1. unsupported 6-cation-layer Hf0.5Zr0.5O2 (001) slab cleaved from the tetragonal P42/nmc phase, cations ordered in alternating Hf and Zr planes, 1 HF added to each face of the 26 Å² surface cell, Miller indices for a 3.6 × 3.6 × 5.2 Å cell: LDA on r2SCAN+rVV10 geometries (remark: not checked against measurements; the film left that phase as it relaxed, and what it became depends on the search; sensitive to the arrangement of H) absolute value of the vacuum-level discontinuity across the film 0.12 eV